Computed values

At the PBE+D3(BJ) level, a two-dimensional crystal of BiSbTe3 in R3m (3-layer slab) shows a m_e* of 0.09 m_0. According to GGA-PBEsol, the (11-20) surface of wurtzite InSb in P63mc (9.4 Å film) has a surface energy σ of 0.41 J m⁻².